Computed values

* amorphous InGaZnO₄ with a low mass density of 5.24 g cm⁻³, Zn atom (bonded to 4 O; 3.43 Å from the defect) at interstitial H (charge -1; as H on metal; nearest metals Ga at 1.5 Å, Zn at 2.7 Å, Ga at 2.8 Å, Ga at 3.0 Å and In at 3.0 Å): r2SCAN meta-GGA (remark: such values missed their lab check; a learned potential made the glass; usually not the lowest form at this charge) C_Q (e²qQ/h) of ⁶⁷Zn -24.6 MHz, electric-field-gradient (EFG) asymmetry η 0.89
* amorphous In-Ga-Zn-O (In:Ga:Zn = 1:1:2), Zn atom (bonded to 4 O; 3.74 Å from the defect) at interstitial H (charge -1; as H on metal; nearest metals Zn at 1.7 Å, Ga at 1.7 Å, Zn at 2.9 Å, Zn at 3.0 Å and In at 3.3 Å): HSE06 on r2SCAN geometries (remark: such values missed their lab check; a learned potential made the glass; usually not the lowest form at this charge; includes a lasting rearrangement of the glass) C_Q (e²qQ/h) of ⁶⁷Zn -16.1 MHz
* a-InZnO (In:Zn = 1:1), Zn atom (bonded to 4 O at 1.97 to 2.05 Å), no defects, quench #4: LAK on r2SCAN geometries (remark: such values missed their lab check; a learned potential made the glass; the sign means little, as η is near 1) C_Q (e²qQ/h) of ⁶⁷Zn 13.1 MHz
* amorphous In-Ga-Zn-O (In:Ga:Zn = 4:2:3), Zn atom (bonded to 4 O; 2.65 Å from the defect) at interstitial H (charge -1; as a hydroxyl; nearest metals Zn at 2.7 Å, Ga at 2.7 Å, Zn at 2.7 Å, In at 2.8 Å and In at 3.0 Å): HSE06 on r2SCAN geometries (remark: such values missed their lab check; a learned potential made the glass; metals trap two of the electrons, and in HSE06 such forms are almost never as stable as charge +1; includes a lasting rearrangement of the glass) C_Q (e²qQ/h) of ⁶⁷Zn 21.1 MHz
* amorphous In-Ga-Zn-O (In:Ga:Zn = 5:1:3), Zn atom (bonded to 4 O at 1.98 to 2.04 Å), no defects, quench #3: r2SCAN meta-GGA (remark: such values missed their lab check; a learned potential made the glass) C_Q (e²qQ/h) of ⁶⁷Zn 24.7 MHz, electric-field-gradient (EFG) asymmetry η 0.50
* amorphous In-Ga-Zn-O (In:Ga:Zn = 1:1:4), Zn atom (bonded to 4 O; 2.73 Å from the defect) at interstitial H (charge -1; as H on metal; nearest metals In at 1.8 Å, Ga at 2.4 Å, Zn at 2.6 Å, Zn at 2.7 Å and Ga at 3.3 Å): HSE06 on r2SCAN geometries (remark: such values missed their lab check; a learned potential made the glass; usually not the lowest form at this charge) C_Q (e²qQ/h) of ⁶⁷Zn 28.4 MHz
* amorphous In-Ga-Zn-O (In:Ga:Zn = 4:1:1), Zn atom (bonded to 4 O and 1 H; to 4 O without the defect; 2.01 Å from the defect) at interstitial H (charge -1; as H on metal; nearest metals In at 1.9 Å, Zn at 2.0 Å, In at 2.0 Å, Ga at 3.2 Å and In at 3.5 Å): HSE06 on r2SCAN geometries (remark: such values missed their lab check; a learned potential made the glass; usually not the lowest form at this charge) C_Q (e²qQ/h) of ⁶⁷Zn -17.1 MHz
* amorphous In-Zn oxide (In:Zn = 1:3), Zn atom (bonded to 4 O; to 5 O without the defect; 3.93 Å from the defect) at an O vacancy holding one H (charge -1; as H on metal; the missing O was bonded to 1 In and 3 Zn; nearest metals In at 1.4 Å, Zn at 1.8 Å, Zn at 2.1 Å, Zn at 2.7 Å and Zn at 3.3 Å): HSE06 on r2SCAN geometries (remark: such values missed their lab check; a learned potential made the glass; it may ionize in a larger cell; metals trap two of the electrons, and in HSE06 such forms are almost never as stable as charge +1; the sign means little, as η is near 1) C_Q (e²qQ/h) of ⁶⁷Zn -17.8 MHz
* amorphous In-Ga-Zn-O (In:Ga:Zn = 2:1:2), Zn atom (bonded to 5 O at 1.99 to 2.18 Å), no defects, quench #1: r2SCAN with semicore states (remark: such values missed their lab check; a learned potential made the glass) C_Q (e²qQ/h) of ⁶⁷Zn -9.9 MHz
* amorphous In-Ga-Zn oxide (In:Ga:Zn = 2:1:1), Zn atom (bonded to 4 O and 1 H; to 5 O without the defect; 2.07 Å from the defect) at an O vacancy holding one H (charge +1; as H on metal; the missing O was bonded to 1 In, 1 Ga and 1 Zn; nearest metals Ga at 1.7 Å, Zn at 2.1 Å, In at 2.1 Å, In at 3.6 Å and In at 3.8 Å): r2SCAN meta-GGA (remark: such values missed their lab check; a learned potential made the glass) C_Q (e²qQ/h) of ⁶⁷Zn -16.2 MHz, electric-field-gradient (EFG) asymmetry η 0.77
* amorphous In-Ga-Zn oxide (In:Ga:Zn = 3:1:1), Zn atom (bonded to 4 O; 3.43 Å from the defect) at an O vacancy (charge 0; the missing O was bonded to 1 In and 3 Zn; nearest metals In at 1.2 Å, Zn at 2.0 Å, Zn at 2.4 Å, Zn at 2.8 Å and Zn at 3.3 Å): r2SCAN meta-GGA (remark: such values missed their lab check; a learned potential made the glass) C_Q (e²qQ/h) of ⁶⁷Zn 41.0 MHz, electric-field-gradient (EFG) asymmetry η 0.35
* amorphous In-Zn oxide (In:Zn = 1:2), Zn atom (bonded to 4 O at 1.94 to 2.13 Å), defect-free, quenched sample 1: r2SCAN meta-GGA (remark: such values missed their lab check; a learned potential made the glass) C_Q (e²qQ/h) of ⁶⁷Zn 23.1 MHz, electric-field-gradient (EFG) asymmetry η 0.47
* amorphous In-Ga-Zn-O (In:Ga:Zn = 1:3:6), Zn atom (bonded to 4 O; 3.37 Å from the defect) at an O vacancy (charge +2; the missing O was bonded to 1 In and 3 Zn; nearest metals Zn at 2.2 Å, In at 2.4 Å, Zn at 2.8 Å, Ga at 3.0 Å and Zn at 3.0 Å): LAK on r2SCAN geometries (remark: such values missed their lab check; a learned potential made the glass) C_Q (e²qQ/h) of ⁶⁷Zn -15.1 MHz
* amorphous In-Ga-Zn-O (In:Ga:Zn = 2:1:3), Zn atom (bonded to 4 O at 1.88 to 2.07 Å), no defects, quench #1: HSE06 on r2SCAN geometries (remark: such values missed their lab check; a learned potential made the glass) C_Q (e²qQ/h) of ⁶⁷Zn -24.9 MHz
* amorphous In-Ga-Zn-O (In:Ga:Zn = 5:1:6), Zn atom (bonded to 4 O at 1.97 to 2.05 Å) (the higher in coupling of 2 such), no defects, quench #1: HSE06 on r2SCAN geometries (remark: such values missed their lab check; a learned potential made the glass) C_Q (e²qQ/h) of ⁶⁷Zn 12.9 MHz
* amorphous In-Ga-Zn-O (In:Ga:Zn = 2:3:1), Zn atom (bonded to 4 O; to 5 O without the defect; 3.86 Å from the defect) at interstitial H (charge -1; as H on metal; nearest metals Ga at 1.5 Å, Ga at 1.9 Å, Ga at 3.1 Å, Ga at 3.6 Å and In at 3.8 Å): HSE06 on r2SCAN geometries (remark: such values missed their lab check; a learned potential made the glass; usually not the lowest form at this charge; includes a lasting rearrangement of the glass) C_Q (e²qQ/h) of ⁶⁷Zn -27.0 MHz
* a-GaZnO (Ga:Zn = 1:2), Zn atom (bonded to 5 O; to 4 O without the defect; 2.45 Å from the defect) at interstitial H (charge -1; as a hydroxyl; nearest metals Zn at 2.3 Å, Zn at 2.4 Å, Ga at 2.6 Å, Ga at 2.6 Å and Ga at 2.9 Å): LAK on r2SCAN geometries (remark: such values missed their lab check; a learned potential made the glass; metals trap two of the electrons, and in HSE06 such forms are almost never as stable as charge +1) C_Q (e²qQ/h) of ⁶⁷Zn 14.8 MHz